DFT results

Formula & Space group & Functional & Result \\
\hline
FNaO4SZn & C2/c & r²SCAN & mean Bader atomic volume of sodium 8.5 Å³; mean Bader atomic volume of zinc 8.6 Å³; mean Bader atomic volume of sulfur 3.5 Å³; mean Bader atomic volume of oxygen 14.8 Å³; mean Bader atomic volume of fluorine 12.7 Å³ \\
Zr9Mo4Ru intermetallic & P6_3/mmc & r²SCAN & average volume per atom 20.4 Å3/atom \\
EuSn3 intermetallic & Pm-3m & r²SCAN & plasma energy ħω_p 4.22 eV; rms band velocity at the Fermi level 7.78 ×10⁵ m/s; interconnect figure of merit ρλ 23.1 ×10⁻¹⁶ Ω m² \\
CaAuZn2 intermetallic & Cmcm & r²SCAN & N(E_F) with SOC 0.45 per eV per atom \\
ZrNiPt2 & P4/mmm & r²SCAN & mean Bader atomic volume of zirconium 11.6 Å³; mean Bader atomic volume of nickel 12.0 Å³; mean Bader atomic volume of platinum 18.6 Å³ \\
zirconium indium silicide (Zr4InSi) & P4/mcc & r²SCAN & shear modulus μ 67.2 GPa; Young's modulus 168 GPa; Poisson's ratio ν 0.25; density 6.64 g/cm^3; B 112 GPa; universal anisotropy index A^U 0.35 \\
ZnIn2TeS3 & P2/m & r2SCAN+rVV10 & B_0 37 GPa \\
barium gold silicide (BaAu5Si2) & Immm & r²SCAN & average volume per atom 20.5 Å3/atom \\
Ba3H5I & Cmcm & r2SCAN with spin–orbit coupling & hole-band spin splitting 0.00 meV; spin-splitting parameter α of the valence band 0.00 eV Å; spin-splitting energy ΔE (CB) 0.00 meV; spin-splitting parameter α of the conduction band 0.00 eV Å \\
C12H12Cl2GaN & P21 & r2SCAN+rVV10 & 4p orbital population per Ga atom (occupied states) 1.0; band center ε_4p − E_VBM of occupied Ga states -3.03 eV; 2p orbital population per C atom (occupied states) 2.9; band center ε_2p − E_VBM of occupied C states -4.59 eV; 3p orbital population per Cl atom (occupied states) 5.4; band center ε_3p − E_VBM of occupied Cl states -2.19 eV \\
Hf6Cu7Zn16 intermetallic & Fm-3m & r²SCAN & NN Cu–Zn separation 2.43 Å; NN Hf–Zn separation 2.84 Å \\
ZrTaPt4 intermetallic & C2/m & r²SCAN & Re ε_r at 633 nm wavelength 15; imaginary relative permittivity (2nk) at 633 nm 13 \\
AsCr2MnO8 & Cmmm & r2SCAN+U & saturation magnetization 0.21 T; spin polarization at E_F 100 % \\
strontium magnesium germanide (SrMg2Ge2) & I4/mmm & r²SCAN & Sr 4d PDOS at E_F (states/eV/Sr atom) 0.24; Ge 4s PDOS at E_F (states/eV/Ge atom) 0.039; Ge 4p PDOS at E_F (states/eV/Ge atom) 0.30 \\
lanthanum nickel silicide (LaNi6Si4) & P-6m2 & r²SCAN & average La Bader charge 1.46 e; average Ni Bader charge -0.31 e; average Si Bader charge 0.10 e \\
AsHK2 & Cmcm & r2SCAN+rVV10 & NN As–H separation 1.54 Å; NN K–H separation 2.87 Å \\
MoAl5 intermetallic & P6_322 & r²SCAN & small-sphere absorption in water over the 400–700 nm range 6.7 μm²/μm³; small-sphere absorption in water over the 700–1350 nm range 2.7 μm²/μm³ \\
C10H10CoN4O4 & P2_1/c & r2SCAN+rVV10 & average volume per atom 8.4 Å3/atom \\
ruthenium rhodium silicide (RuRhSi2) & Cm & r²SCAN & unscreened free-carrier plasma energy ħω_p 4.07 eV; lowest bare plasma energy over all polarisations 2.73 eV; lowest plasmon energy 23.10 eV; solar absorptance of an opaque sample 52 %; daylight transmission at 10 nm thickness 26 %; bandwidth of hyperbolic dispersion 0.00 eV \\
Fe3O24P6Sb2Ti & P1 & r2SCAN+U & B/G ratio 2.46; longitudinal speed of sound 5.12 km/s; transverse acoustic velocity 2.63 km/s; average elastic wave velocity v_m 2.94 km/s; θ_D 371 K; glass limit of κ_lat 1.0 W/m-K \\
lithium iron nitride (Li7FeN4) & P2_1/m & r²SCAN & heat of formation -0.52 eV atom⁻¹ \\
BaGeP & P2_1/m & r2SCAN+rVV10 & heat of formation -0.83 eV atom⁻¹ \\
PSYZn & R-3m & r2SCAN+rVV10 shifted to the HSE06 gap & theoretical absorption edge offset above E_g 0.92 eV; direct optical absorption onset E_onset at 10 μm⁻¹ 3.04 eV; optical absorption coefficient for vertical transitions at a wavelength of 589 nm 0.018 per μm; ideal solar cell efficiency for a 0.5 μm thick absorber with direct absorption only 6.1 % \\
Y2Rh2In & Immm & r²SCAN & theoretical energy band gap 0.00 eV \\